Q: What does r²SCANh give for LiAlH4 (lithium aluminum hydride) (Pnc2) (remark: the crystal is unstable)?
A: The decomposition energy per H2 released is 0.21 eV per molecule.

Task: estimate the r2SCAN meta-GGA result for NaFeAlH6 (sodium iron aluminum hydride) (F-43m) (remark: the crystal is unstable).
Answer: decomposition energy per H2 released -0.68 eV per molecule

Task: estimate the r²SCANh result for LaSc(BH4)6 (R32).
Answer: decomposition energy per H2 released 0.19 eV per molecule and relative mass loss Δm/m_0 for the first H2 release step 2.49 %

Q: What does r2SCAN meta-GGA give for Li3CoH6 (lithium cobalt hydride) (C2/m) (remark: the crystal is unstable)?
A: The decomposition energy per H2 released is 0.55 eV per molecule.